Q: What does AM05 give for V5PtC2 (Immm, #71)?
A: The density of states within about 0.4 eV of the Fermi energy is 0.888 states/eV per atom.

Q: What does r2SCAN meta-GGA give for InAl2NAs2 (P1, #1)?
A: The density of states within about 0.4 eV of the Fermi energy is 0.062 states/eV per atom.

Q: What does HSE06 hybrid DFT give for a neutral S-on-Tl antisite defect in Cu4TlS3 (P4/mmm, #123) (supercell of 32 atoms)?
A: The density of states within about 0.4 eV of the Fermi energy is 0.400 states/eV per atom.

Task: estimate the SOGGA11 result for a P substitutional on C in Mo2BC (Cmcm, #63) (1 out of 8).
Answer: density of states within about 0.4 eV of the Fermi energy 0.395 states/eV per atom

Task: estimate the HSE12s result for a neutral interstitial Cu atom in Cd2SnSiAs4 (I-42m, #121) (supercell of 32 atoms).
Answer: density of states within about 0.4 eV of the Fermi energy 0.121 states/eV per atom

Task: estimate the DFT-LDA result for a Ti substitutional on Y in YCoSi (P4/nmm, #129) (1 out of 8).
Answer: density of states within about 0.4 eV of the Fermi energy 0.846 states/eV per atom

Q: What does DFT (PBEsol) give for a neutral Rh-on-La antisite defect in CaLaRh2 (P4/mmm, #123) (supercell of 32 atoms)?
A: The density of states within about 0.4 eV of the Fermi energy is 0.573 states/eV per atom.

Task: estimate the r2SCAN+rVV10 result for Co7NiCu4 (P3m1).
Answer: density of states within about 0.4 eV of the Fermi energy 0.688 states/eV per atom, spin polarisation in the vicinity of the Fermi level -55.77 % and maximum site-projected spin moment 1.846 μ_B

Task: estimate the DFT (PBEsol) result for a P substitutional on N in Zr4AlN2 (Cmcm, #63) (dopant: P, 12.5%).
Answer: density of states within about 0.4 eV of the Fermi energy 0.426 states/eV per atom

Q: What does r2SCAN meta-GGA give for Nb substituting for Ta in Sr2TaRuO6 (Fm-3m) (1 in 4)?
A: The density of states within about 0.4 eV of the Fermi energy is 0.281 states/eV per atom, the spin polarisation in the vicinity of the Fermi level is -81.45 %, the net spin magnetic moment per cell is 4 μ_B and the maximum site-projected spin moment is 0.809 μ_B.

Q: What does vdW-DF-cx give for Si substituting for C in TaMo3CN3 (P3m1) (1 in 4) (remark: doubtful: the average over energy may be far from the value at the Fermi level itself, and can even change the other way)?
A: The density of states within about 0.4 eV of the Fermi energy is 0.335 states/eV per atom.

Q: What does TM give for Cu3Sb (R-3m, #166) (remark: doubtful)?
A: The density of states within about 0.4 eV of the Fermi energy is 0.270 states/eV per atom.

Q: What does DFT (PBEsol) give for InCuSb (F-43m, #216) (remark: doubtful)?
A: The density of states within about 0.4 eV of the Fermi energy is 0.474 states/eV per atom.

Task: estimate the DFT (PBEsol) result for Ca2Fe3RuSi2P2 (C2).
Answer: density of states within about 0.4 eV of the Fermi energy 0.703 states/eV per atom and ΔE_mix vs. I4mm CaFe2SiP and I4mm CaRu2SiP 13.74 meV per atom

Task: estimate the r2SCAN+SOC result for Li substituting for Cu in NiCuAl2 (Fm-3m) (1 in 8).
Answer: density of states within about 0.4 eV of the Fermi energy 0.223 states/eV per atom

Task: estimate the r2SCAN meta-GGA result for Mg4Pt2Ag5Pd (Cm, #8).
Answer: density of states within about 0.4 eV of the Fermi energy 0.303 states/eV per atom and ΔE_mix vs. Cmmm Mg2PtPd3 and Cmmm Mg2PtAg3 -6.362 meV per atom

Q: What does v2-sregTM give for MoBiO4 (Pnc2, #30) (remark: doubtful: the average over energy may be far from the value at the Fermi level itself, and can even change the other way)?
A: The density of states within about 0.4 eV of the Fermi energy is 0.200 states/eV per atom.

Task: estimate the DFT-LDA result for a neutral Cu vacancy in Co2NiCuAl4 (Amm2) (32-atom cell).
Answer: density of states within about 0.4 eV of the Fermi energy 0.499 states/eV per atom

Task: estimate the r2SCAN-L result for VWO4 (I41md).
Answer: density of states within about 0.4 eV of the Fermi energy 0.379 states/eV per atom

Task: estimate the WC result for Ge3Si3C2 (Pmm2, #25).
Answer: density of states within about 0.4 eV of the Fermi energy 0.074 states/eV per atom

Q: What does MGGAC give for V substituting for Cr in CrRu2Sn (R-3m) (1 in 8) (remark: doubtful: the average over energy may be far from the value at the Fermi level itself, and can even change the other way)?
A: The density of states within about 0.4 eV of the Fermi energy is 0.440 states/eV per atom.

Task: estimate the DFT-LDA result for a neutral Li interstitial in Li2HgHF6 (C2/m, #12) (supercell of 30 atoms).
Answer: density of states within about 0.4 eV of the Fermi energy 0.205 states/eV per atom

Task: estimate the HSE06 hybrid DFT result for a Ga substitutional on Al in IrCuAl2 (Fm-3m, #225) (1 out of 16).
Answer: density of states within about 0.4 eV of the Fermi energy 0.315 states/eV per atom

Task: estimate the r2SCAN+D3(BJ) result for Nb3Te4 (P63/m, #176).
Answer: density of states within about 0.4 eV of the Fermi energy 0.401 states/eV per atom

Q: What does DFT (PBEsol) give for RuRh (P-3m1, #164)?
A: The density of states within about 0.4 eV of the Fermi energy is 1.161 states/eV per atom.

Task: estimate the BEEF-vdW result for a neutral V-on-Ta antisite (site 1 of 2) in Ta2NbV2N5 (P3m1) (40-atom cell).
Answer: density of states within about 0.4 eV of the Fermi energy 0.173 states/eV per atom

Q: What does DFT-LDA give for ZrTiSe4 (P2/m)?
A: The density of states within about 0.4 eV of the Fermi energy is 0.292 states/eV per atom.

Task: estimate the r2SCAN meta-GGA result for an Ag substitutional on Ni in VNiP (P-62m, #189) (1 out of 9) (remark: doubtful: the average over energy may be far from the value at the Fermi level itself, and can even change the other way).
Answer: density of states within about 0.4 eV of the Fermi energy 0.862 states/eV per atom

Q: What does HSE06 hybrid DFT give for TaN (P-62m)?
A: The density of states within about 0.4 eV of the Fermi energy is 0.073 states/eV per atom.

Task: estimate the rev-vdW-DF2 result for the neutral Ta vacancy in Ta3In (Pm-3n, #223) (supercell of 32 atoms).
Answer: density of states within about 0.4 eV of the Fermi energy 1.118 states/eV per atom

Q: What does DFT (PBEsol) give for Au13Cu3 (Amm2, #38) (remark: doubtful)?
A: The density of states within about 0.4 eV of the Fermi energy is 0.277 states/eV per atom.

Q: What does DFT (PBEsol) give for a Ni substitutional on Cu (site 2 of 3) in η2-AlCu (1 out of 15)?
A: The density of states within about 0.4 eV of the Fermi energy is 0.206 states/eV per atom.